cubic Dy2O3, geometry optimized with r2SCAN by LC-ωPBE (remark: 4f levels left out) => computed E_g (direct) 10.79 eV; vs expt.: band gap = 4.8 eV